Calculated properties

Calculations on Br₆Cs₂NaTl (space group Fm3̄m, no. 225) with r²SCAN+rVV10 yield a number of 5p electrons per cesium atom in filled states of 6.0, a Cs 5p-band center vs. VBM (occupied states) of -6.49 eV, a number of 6s electrons per thallium atom in filled states of 1.1, a Tl 6s-band center vs. VBM (occupied states) of -5.71 eV, a number of 6p electrons per thallium atom in filled states of 1.4 and a number of 4p electrons per bromine atom in filled states of 5.5.